DFT results

A C atom (in CH3; bonded to 3 H, and to Ir of the surface) of the adsorbed product of the step NMe2* → NMe* + CH3* (earlier: NMe2 is adsorbed alone) on adsorbate-free Ir(111) (adsorbed at a surface density of 0.98 × 10¹⁴ per cm²) was studied in r2SCAN+rVV10 (remark: the product may have lower forms), where its bond length C-H equals 1.09 Å, its bond length C-Ir (to the surface) equals 2.11 Å and its height above the adsorbate-free surface's top heavy atom equals 2.2 Å.
Within PBEsol, Be-doped polar orthorhombic HfO2 (Pca2₁) with Be on 9.38% of cation sites and charge-compensating vacancies on 4.69% of O sites (no applied stress, random alloy modelled by one Hf29Be3O61 SQS, single-domain, axis convention: 1 the longest axis, 3 parallel to P on the fluorite-referenced branch) (remark: not checked against measurements; the polar phase is strongly distorted; a more distorted form of the stress-free polar phase is lower) is found to have a piezoelectric constant d33 of -1.3 pm/V, a piezoelectric constant d31 of -1.1 pm/V, a piezoelectric constant d32 of -1.7 pm/V, a piezoelectric constant d15 of 0.1 pm/V, a piezoelectric constant d24 of 9.8 pm/V and a piezoelectric constant d33,f of a clamped film (along c) of -2.21 pm/V.
The etch step (*N)3Si(NH2) + HF(g) → (*N)2SiF(NH2) + *NH (HF breaking the Si-N back bond, with a neighbouring group of the surface as the proton's relay) on a-Si3N4 surface at coverages of 4.3 nm⁻² for NH2 and 4.3 nm⁻² for NH (Si site with initial Si-N bond lengths of 1.73, 1.73, 1.79 and 1.79 Å, cleavage of the 1.79 Å bond, 1.16 nm² surface cell) was studied in transition-state theory on RPBE//r2SCAN+rVV10 (remark: r2SCAN+rVV10 missed its lab check on barriers; a higher saddle may lie on the way; its edge-sharing tetrahedra may be unusually reactive; one patch of a glass that a learned potential made; one site of one small amorphous model; the surface is metastable, as it has a lower form), where its log10 of the rate of crossing the barrier in s⁻¹ (from the gas at 1 Torr, per free site, 250 °C) equals -7.7, its log10 of the rate of crossing the barrier in s⁻¹ (from the gas at 1 Torr, per free site, 600 °C) equals -4.0, its log10 of the rate constant of crossing the barrier in s⁻¹ (from the adsorbed state, 25 °C) equals -14.9, its log10 of the rate constant of crossing the barrier in s⁻¹ (from the adsorbed state, 250 °C) equals -3.5 and its log10 of the rate constant of crossing the barrier in s⁻¹ (from the adsorbed state, 600 °C) equals 2.5.
Within LAK ΔSCF on r2SCAN geometries, an In atom (neighbours O at 2.14, 2.18, 2.18, 2.24 and 2.36 Å; H at 1.89 Å; nearest metal Zn at 3.14 Å; 1.89 Å from the defect) at interstitial H (charge -1; as H on metal; nearest metals In at 1.9 Å, Zn at 2.0 Å, In at 2.0 Å, Ga at 3.2 Å and In at 3.5 Å) in amorphous oxide with a metal composition of In:Ga:Zn = 4:1:1 (remark: not checked against measurements; a learned potential made the glass; usually not the lowest form at this charge; without the cell's charged background, about 0.2 eV higher per unit of positive charge) is found to have a core-level In 3d binding-energy shift (relative to its element's mean in the defect-free film) of -0.15 eV.
a Pca2_1 Hf0.5Zr0.5O2 (101) slab in vacuum (5 cation layers) (polar axis along c, alternating Hf and Zr planes, clean surfaces) was studied in r2SCAN+rVV10 (remark: this method missed its lab check; it may have no barrier to the lower form; only metastable), where its change from the bulk in the spacing between cation layers 1 and 2 (counted from the polarization's positive face) equals -26.1 %, its change from the bulk in the spacing between cation layers 2 and 3 (counted from the polarization's positive face) equals 14.1 %, its change from the bulk in the spacing between cation layers 3 and 4 (counted from the polarization's positive face) equals 1.5 % and its change from the bulk in the spacing between cation layers 4 and 5 (counted from the polarization's positive face) equals -11.9 %.
Within PBEsol on r2SCAN geometries, Y_Ru at the unstable stacking fault along the 1/3[1-100] slip path on (0001) in Ru (elemental ruthenium) in P6_3/mmc, No. 194 (remark: not checked against measurements; the reference site may not be converged) is found to have a segregation energy (on the site nearest the fault plane, negative if bound) of -1.093 eV.
Within rev-vdW-DF2, the surface step CH3CH2C(O)CHCHCHCH* + O* → CH3CHC(O)CHCHCHCH* + OH* on the (111) face of rhodium (remark: not checked against measurements) is found to have a reaction energy (each species adsorbed separately) of -0.13 eV.
the gas-phase ligand exchange ScBr3 + Si2H6 → ScHBr2 + SiH3SiH2Br was studied in ωB97X-D3(BJ), where its Sc-Br distance (reacting bond in the first reactant) equals 2.41 Å, its Sc-Br Mayer bond order (reacting bond in the first reactant) equals 1.12, its Hirshfeld charge on the Sc in the first reactant equals 0.59 e, its Si-H distance (reacting bond in the second reactant) equals 1.49 Å, its Si-H Mayer bond order (reacting bond in the second reactant) equals 0.95 and its Hirshfeld charge on the Si at the reaction site in the second reactant equals 0.2 e.